Calculated properties

Formula, Symmetry, Case, Functional, Remark, Result
CoSi, "P2_13, #198", "O atoms randomly occupying interstitial sites, 3.1 per 100 lattice sites, begun with parallel moments", LDA on PBEsol geometries, -, Fermi-level DOS per atom 0.27 states/(eV atom)
a-In2O3, -, "O atom (bonded to 4 In; 2.78 Å from the defect) at interstitial H (charge +1; as a hydroxyl; nearest metals In at 2.4 Å, In at 2.7 Å, In at 2.7 Å, In at 2.8 Å and In at 2.8 Å)", HSE06 on r2SCAN geometries, such values missed their lab check; a learned potential made the glass, ¹⁷O C_Q 3.64 MHz
HfN, "Fm-3m, #225", "Cl bound to the Hf vacancy, Cl next to 6 N and 4 Hf", PBEsol on rescaled r2SCAN geometries, "not checked against measurements; the small cell strains the interstitial, raising its energy", "Eb of interstitial Cl to the vacancy (no ZPE, Eb > 0 for attraction) 4.06 eV; vacancy trap binding energy for the chlorine interstitial (attraction positive, r2SCAN ZPVE included) 4.07 eV"
clean nickel (111) surface, -, "ordered monolayer of the amine C12H27N (R-NH2 → RNH2*, R = dodecyl), 5.5 molecules per nm², 2 per cell", rev-vdW-DF2, this kind of calculation missed its lab check; such changes were mostly too negative, work function change upon coating -3.43 eV